Within r²SCAN, neutral antisite Pt on the Ag sublattice (next to 4 Ag and 8 Pt) in Ag$_3$Pt$_5$ (space group Cmmm, orthorhombic) (32-atom host supercell, Pt-rich regime) is found to have a formation energy E$_f$ of 0.02 eV.
Neutral interstitial H in Co$_3$Ni$_4$W (space group I4/mmm, tetragonal) (32-atom host supercell, chemical potentials taken from the elemental phases) was studied in PET-OMat-S (machine-learned potential), where its formation energy E$_f$ equals 0.14 eV.
Within r²SCAN, the neutral Si vacancy in Bi$_3$O$_7$Si (space group P6$_3$, hexagonal) (44-atom host supercell, chemical potentials taken from the elemental phases) is found to have a formation energy E$_f$ of 10.20 eV.
A neutral Rh vacancy in HfRh3B (space group Pm-3m) (35-atom cell, from the pure elements) was studied in r²SCAN+rVV10, where its formation energy E$_f$ equals 0.42 eV.
Within BEEF-vdW, a neutral Ga vacancy (next to 1 N) in Ga5AlN3P3 (space group Cm) (36-atom cell, from the pure elements) (remark: doubtful: it includes the strain energy of another functional's geometry) is found to have a formation energy E$_f$ of 2.90 eV.
Within MS0, neutral antisite Ti on the Au sublattice in AuPtTi$_6$ (space group Pm$\bar{3}$, cubic) (32-atom host supercell, chemical potentials taken from the elemental phases) (remark: doubtful: it includes the strain energy of another functional's geometry) is found to have a formation energy E$_f$ of 2.82 eV.
Neutral antisite W on the Mo sublattice in ordered W$_{0.25}$Mo$_{0.75}$ (space group Pm$\bar{3}$n, cubic) (32-atom host supercell, W-rich regime) was studied in PBEsol, where its formation energy E$_f$ equals 0.11 eV.
The neutral vanadium vacancy in GeO$_8$SrV$_2$ (space group P$\bar{3}$, trigonal) (36-atom host supercell, chemical potentials taken from the elemental phases) was studied in MS1 (remark: doubtful: it includes the strain energy of another functional's geometry), where its formation energy E$_f$ equals 11.29 eV.
A neutral Ge-on-Ni antisite in Pt2Ni2GeSi (space group P4mm) (24-atom cell, from the pure elements) was studied in HSE06 (remark: doubtful: it includes the strain energy of another functional's geometry), where its formation energy E$_f$ equals 3.88 eV.
The neutral Al vacancy in chalcopyrite AgAlS$_2$ (40-atom host supercell, chemical potentials taken from the elemental phases) was studied in LDA (remark: doubtful: it includes the strain energy of another functional's geometry), where its formation energy E$_f$ equals 5.98 eV.
Within rVV10, a neutral S vacancy (2-fold site) in PtGeS2Se (space group C2/m) (30-atom cell, from the pure elements) is found to have a formation energy E$_f$ of 1.90 eV.
Within PBEsol, a neutral Zn self-interstitial in CdSeTe$_7$Zn$_7$ (space group Pm, monoclinic) (32-atom host supercell, chemical potentials taken from the elemental phases) is found to have a formation energy E$_f$ of 1.84 eV.
Within HSE06, a neutral Pt interstitial in LaPt3Cu2 (space group P6/mmm) (36-atom cell, from the pure elements) (remark: doubtful: it includes the strain energy of another functional's geometry) is found to have a formation energy E$_f$ of 0.57 eV.
The neutral H vacancy in H$_2$Hf$_2$Pd (space group I4/mmm, tetragonal) (25-atom host supercell, chemical potentials taken from the elemental phases) was studied in HSE06 (remark: doubtful: it includes the strain energy of another functional's geometry), where its formation energy E$_f$ equals 0.62 eV.
Within HSE06, a neutral O interstitial in In6GaN7 (space group Imm2) (28-atom cell, from the pure elements) (remark: doubtful: it includes the strain energy of another functional's geometry) is found to have a formation energy E$_f$ of 0.51 eV.
Within r²SCAN, a neutral In vacancy in InBi3Te4 (space group I4/mmm) (40-atom cell, from the pure elements) is found to have a formation energy E$_f$ of 0.16 eV.
Within r²SCAN+rVV10+SOC, the neutral Sn vacancy (site 1 of 3) in Au$_3$Ba$_2$GeSn$_4$ (space group P$\bar{4}$m2, tetragonal) (30-atom host supercell, chemical potentials taken from the elemental phases) (remark: doubtful: it includes the strain energy of another functional's geometry) is found to have a formation energy E$_f$ of 1.24 eV.
The neutral Si vacancy (site 5 of 5) in GeSi$_5$ (space group P$\bar{6}$m2, hexagonal) (48-atom host supercell, Si-rich regime) was studied in PBEsol (remark: doubtful: the cell, or its vacuum, may be too small for this result), where its formation energy E$_f$ equals 2.61 eV.
Within optB88-vdW, the neutral vanadium vacancy (site 4 of 5) in FeV$_{11}$ (space group C2/m, monoclinic) (24-atom host supercell, Fe-rich regime) (remark: doubtful: it includes the strain energy of another functional's geometry) is found to have a formation energy E$_f$ of 2.81 eV.
Within HSE06, the neutral Cu vacancy (14-fold site) in Cu$_2$Ga$_2$NiPdZr$_2$ (space group P$\bar{4}$m2, tetragonal) (32-atom host supercell, chemical potentials taken from the elemental phases) (remark: doubtful: it includes the strain energy of another functional's geometry) is found to have a formation energy E$_f$ of 0.38 eV.
Within PBEsol, neutral antisite Si on the Mg sublattice in AgBaMg$_2$Si (space group I4mm, tetragonal) (25-atom host supercell, chemical potentials taken from the elemental phases) is found to have a formation energy E$_f$ of 0.15 eV.
Within HSE06, the neutral Hg vacancy in Cu$_2$HgS$_2$SnTe$_2$ (space group C2, monoclinic) (32-atom host supercell, chemical potentials taken from the elemental phases) (remark: doubtful: it includes the strain energy of another functional's geometry) is found to have a formation energy E$_f$ of 1.89 eV.
Within rVV10, neutral antisite Hf on the Zr sublattice (next to 6 Se) in HfSe$_3$TeZr (space group C2/m, monoclinic) (36-atom host supercell, chemical potentials taken from the elemental phases) is found to have a formation energy E$_f$ of 0.13 eV.
Within r²SCAN+rVV10, the neutral Ga vacancy in CoGa$_2$Ru (space group Fm$\bar{3}$m, cubic) (32-atom host supercell, chemical potentials taken from the elemental phases) (remark: doubtful) is found to have a formation energy E$_f$ of 3.07 eV.